Compound; Space group; Functional; Highest polar longitudinal optical phonon frequency [1/cm]
Ba2MgP2; Cmc21; r2SCAN and r2SCAN+rVV10; 335